First-principles data

- adsorbate-free (100) surface of Si0.5Ge0.5 with p(2×2)-ordered tilted dimers, surface Ge atom (bonded to 3 Si, and to C of the adsorbate; 0.5 Å below the adsorbate-free surface's top heavy atom) beside intact adsorbed RuCp2, adsorption density 0.82 nm⁻²: r²SCAN ΔSCF on r²SCAN+rVV10 geometries (remark: its lab check passed, but had no case like this; one random arrangement of the alloy; partly dissociated, with a bond stretched by over 18%; a 3p hole stands in for the 3d one) EB(Ge 3d5/2) (adsorbate-free surface E_vac = 0, calibrated to one experimental line) 33.89 eV, Ge 3d5/2 CLS relative to the substrate component -0.02 eV, initial-state contribution to the Ge 3d5/2 core-level shift relative to the substrate peak -0.11 eV, Ge 3d5/2 XPS shift due to final-state effects, measured from the substrate's own peak 0.09 eV